formula & case & theory & remark & result \\
\hline
180° wall between polar domains on the (10$\bar{1}$0) plane of wurtzite Al$_{0.954}$La$_{0.046}$N & IDB* zigzag wall, one random alloy configuration, 216-site supercell & r2SCAN on r2SCAN+rVV10 geometries & not checked against measurements & domain wall energy density 213 mJ/m²; mean E$_b$ for domain wall motion by one step, wall kept flat 521 mJ/m² \\
180° wall between polar domains on the (10$\bar{1}$0) plane of wurtzite GaN & (10-10) inversion domain boundary, IDB* structure, ε$_{xx}$ = ε$_{yy}$ = -3% with z ∥ c & LDA on r2SCAN+rVV10 geometries & not checked against measurements & domain wall energy density 413.2 mJ/m²; DW migration barrier (whole wall, one step) 741.8 mJ/m² \\
180° wall between polar domains on the (11$\bar{2}$0) plane of wurtzite Zn$_{0.750}$Cd$_{0.250}$O & armchair inversion domain boundary, single random configuration of 240 sites & r2SCAN+rVV10 & not checked against measurements & domain wall energy density 189 mJ/m²; mean E$_b$ for domain wall motion by one step, wall kept flat 119 mJ/m² \\
the 180° domain wall on (010) in polar orthorhombic (Pca21) ZrO2 & with the tetragonal pattern reversed and the polar layers shifted by half a cell, at +2% biaxial strain across the polar axis & HSE06 on r2SCAN+rVV10 geometries & not checked against measurements & domain wall energy density 253.7 mJ/m²; E$_b$ for whole-wall migration by one step, oxygen staying within its cation tetrahedron 184.1 mJ/m² \\
180° wall between polar domains on the (10$\bar{1}$0) plane of wurtzite CdS & (10-10) inversion domain boundary, IDB* structure, ε$_{xx}$ = ε$_{yy}$ = -3% with z ∥ c & LDA on r2SCAN+rVV10 geometries & not checked against measurements & domain wall energy density 151 mJ/m²; DW migration barrier (whole wall, one step) 278.1 mJ/m² \\
the 180° domain wall on (21-30) in wurtzite Al0.833Sc0.167N & an IDB* with a kink every 2½ cells, whose step moves those kinks, one random arrangement of 216 sites & PBEsol on r2SCAN+rVV10 geometries & not checked against measurements & domain wall energy density 226 mJ/m² \\
180° domain wall on (010) in polar orthorhombic (Pca21) Hf$_{0.5}$Zr$_{0.5}$O$_2$ & with the tetragonal pattern reversed and the polar layers in register, which is locally Pbca, cations ordered in planes that alternate along b & r2SCAN meta-GGA & not checked against measurements & domain wall energy density -18.9 mJ/m²; E$_b$ for whole-wall migration by one step, oxygen staying within its cation tetrahedron 595.4 mJ/m²; polarization change across the domain wall, O staying in its cation tetrahedron 104.1 μC/cm2 \\
the 180° domain wall on (10-10) in wurtzite Al0.926Mg0.037Ti0.037N & the zigzag inversion boundary IDB*, one random arrangement of 216 sites & r2SCAN+rVV10 & not checked against measurements & domain wall energy density 235 mJ/m²; mean E$_b$ for domain wall motion by one step, wall kept flat 482 mJ/m² \\